Computed values

Formula, Space group, Case, Method, Remark, Result
beta-Si3N4, P63/m, "O on N's site next to Si on N's site, in its lowest form at each charge", DD-r2SCAN, not checked against measurements, (0/-) thermodynamic transition level above the valence band edge 4.53 eV; pressure coefficient of the energy separation from the VBM up to the (0/-1) level 38 meV/GPa; ∂(E_CBM − ε(0/-1))/∂P -23 meV/GPa
reaction Ru(Me-amd)2(CO)2* + H* → Ru(Me-amd)(CO)2* + HMe-amd* on Ru(0001), -, "HMe-amd: N,N'-dimethylacetamidine, Me-amd: N,N'-dimethylacetamidinate", r2SCAN+rVV10//rev-vdW-DF2, "the same calculation in rev-vdW-DF2 missed its lab check; the saddle is only one stage's, and another may be higher; DFT didn't follow the whole path", energy barrier measured from the isolated adsorbed reactants 0.88 eV
gas-phase dissociation ReO3Me⁺ (rearranged) → ReO3 + CH3⁺, -, -, ωB97M-V//ωB97X-D3(BJ), not checked against measurements, D(0 K) 2.96 eV
hydroxylated m-ZrO2(-111) slab carrying 4.5 bridging OH per nm², -, "reaction MoCl5 → MoCl4* + Cl* at a full inhibitor layer of acetylacetone (enol) (bound by Hacac + OH* → C5H7O2* + H2O; 3.0 per nm²), less one molecule per cell,, 1.33 nm² cell, gas at 10 Pa", transition-state theory on rev-vdW-DF2//r2SCAN+rVV10, "not checked against measurements; an unconfirmed saddle; the product can fall back, so it assumes a further step that takes 1 s; the reference layer relaxed to a lower form; with estimated vibrations", "base-10 logarithm of the per-site net rate in s⁻¹ at 250 °C, assuming no competing reactions -0.2; base-10 logarithm of the per-site net rate in s⁻¹ at 400 °C, assuming no competing reactions -3.3; base-10 logarithm of the per-site net rate in s⁻¹ at 550 °C, assuming no competing reactions -5.2"
gas-phase addition reaction of MoO2Cl2 with HI giving MoO(OH)Cl2I, -, -, ωB97X-D3(BJ), -, Mo Hirshfeld charge (first reactant) 0.89 e; r(H-I) for the reacting bond of reactant 2 1.61 Å; MBO of the reacting H–I bond in reactant 2 0.99
BH3 adsorbed on the Mo (321) facet, -, -, rev-vdW-DF2, this method missed its lab check, E_ads (negative if bound) -2.88 eV
AlCl3 adsorbate on hydroxylated α-phase Al2O3(0001) with surface densities of 5.1 nm⁻² terminal OH and 5.1 nm⁻² bridging OH, -, "coverage 0.73 per nm², intact", ωB97M-V//r2SCAN+rVV10, "not checked against measurements; counts from the monomer, though the vapour can be largely dimers; a bond of the surface opens", adsorption energy E_ads (negative = exothermic) -2.63 eV
AlCl3 adsorbed on H-terminated Si(100)-(2×1) with one H per dimer atom, -, "coverage 0.85 per nm², intact", RPBE-D3//r2SCAN+rVV10, "not checked against measurements; counts from the monomer, though the vapour can be largely dimers", adsorption energy E_ads (negative = exothermic) -0.66 eV
an isolated pair of neutral Cr and Ag atoms, -, "lowest electronic state found, head-on collision, by centre-of-mass energy", scalar-relativistic ωB97M-V, not checked against measurements, distance of closest approach r_0 at E = 1 eV 1.964 Å; distance of closest approach r_0 at E = 3 eV 1.831 Å; distance of closest approach r_0 at E = 10 eV 1.599 Å; distance of closest approach r_0 at E = 30 eV 1.345 Å; distance of closest approach r_0 at E = 100 eV 1.055 Å; distance of closest approach r_0 at E = 300 eV 0.819 Å
CsCl-type AuMg, -, -, TASK, not checked against measurements, Sharvin conductance per unit area through the (001) plane 0.811 ×10¹⁵ S/m²; Sharvin conductance per unit area through the (110) plane 0.854 ×10¹⁵ S/m²; Sharvin conductance per unit area through the (111) plane 0.902 ×10¹⁵ S/m²; orientation-averaged ballistic conductance per unit area 0.854 ×10¹⁵ S/m²
monoclinic (P21/c) ZrO2 with Bi on 18.8% of the cation sites and compensating vacancies on 4.69% of the O sites, -, "stress-free, one quasi-random Zr26Bi6O61 cell", r2SCAN+rVV10, -, mass density ρ 6.549 g/cm³; effective IR-active phonon frequency 316 cm-1
the gas-phase ion-pair formation e⁻ + CFI2 → CI2⁺ + F⁻ + e⁻, -, -, r2SCAN-D4//ωB97X-D3(BJ), not checked against measurements, thermochemical threshold E_th(0 K) 9.13 eV